DFT results

compound  system  theory  remark  Bader charge of the reacting Ta atom at the transition state [e]  Bader charge of the reacting C atom at the transition state [e]  Bader charge of the reacting H atom at the transition state [e]
bare cubic-phase TaN(100) with a distortion  reaction MoO2(acac)2 → C10H13MoO6* + H* (by C-H scission, on the surface's metal atoms; MoO2(acac)2 = bis(acetylacetonato)dioxomolybdenum), A = 1.54 nm² per cell  r2SCAN+rVV10  crowded by its periodic images; its electronic state is in doubt; other bonds change too; the ideal slab's distortion is peculiar to this cell  1.95  -0.02  -0.27